Calculated properties

Crystal & System & Functional & Remark & Result \\
\hline
oxygen vacancy with incorporated nitrogen near the interface of amorphous SiO2 on amorphous InGaZnO4, model 2 & within non-crystalline InGaZnO4, 0.5 Å from interface no. 2 & HISS & one site in one model; a metastable level in HSE06; includes a wider rearrangement of the stack; the same calculation in HSE06 missed its lab check & ε(+4/+3) − E_VBM, a-InGaZnO4 2.05 eV \\
an O vacancy with added S near the interface of amorphous HfO2 on amorphous InGaZnO4 & 5.7 Å into the amorphous HfO2 from interface 1 & HISS & one site in one model; one charge is only metastable; the passivant doesn't stay bonded at the defect; includes a wider rearrangement of the stack; its depth differs with its charge; the same calculation in HSE06 missed its lab check & ε(+4/+3) − E_VBM, a-InGaZnO4 5.20 eV \\
V_O with added S near the a-Al2O3/a-InGaZnO4 interface & within non-crystalline InGaZnO4, 0.2 Å from interface no. 1 & TASK & one site in one model; the passivant doesn't stay bonded at the defect; the defect moves or rebonds away from this site; includes a wider rearrangement of the stack; an unsure charge correction; its depth differs with its charge; the same calculation in HSE06 missed its lab check & ε(+6/+4) − E_VBM, a-InGaZnO4 1.20 eV \\